{"formula": "hexagonal Hf4MgC2As", "sg": "P-6m2", "xc": "PBEsol", "mean atomic volume [Å3/atom]": 17}